First-principles data

Compound	Space group	Method	Result	experiment
Tb	Im-3m	r2SCAN	plasma frequency 4.82 eV; rms Fermi velocity 3.66 ×10⁵ m/s; resistivity times mean free path 8.51 ×10⁻¹⁶ Ω m²	-
Fe2Rh3Ir4	C2/m	r2SCAN	field gradient Vzz (Fe) -2.31 ×10²¹ V/m²; field gradient's asymmetry (Fe) 0.70	-
Sr2Ge2Se5	P2_1/c, #14	r2SCAN+rVV10 shifted to the HSE06 gap	refractive index at long wavelengths 2.63; electronic permittivity 6.91; refractive index at 589 nm 2.92; birefringence at long wavelengths 0.034; birefringence at 589 nm 0.096; onset of direct absorption at 1 per μm 2.39 eV	-
CdO (cadmium oxide)	P4_2/mnm, #136	HSE06	calculated band gap 1.12 eV	CdO (rock-salt, Fm-3m): band gap = 0.8 eV (298 K, indirect)